{"compound": "Ba2CaSb2", "space_group": "P-3m1", "method": "HSE06+SOC", "calculated VBM–CBM gap [eV]": 0.65}
{"compound": "AgBC4P4", "space_group": "P-43m", "method": "GW (G0W0@HSE06)", "calculated VBM–CBM gap [eV]": 5.59}
{"compound": "Al5As2Bi2N", "space_group": "R3m", "system": "cell parameters taken from Al5NAs2Sb2", "method": "r²SCAN", "calculated VBM–CBM gap [eV]": 0.00}
{"compound": "F6RbTa", "space_group": "Cmme", "system": "at a pressure of 2.5 GPa", "method": "r2SCAN+D3(BJ)", "calculated VBM–CBM gap [eV]": 5.01}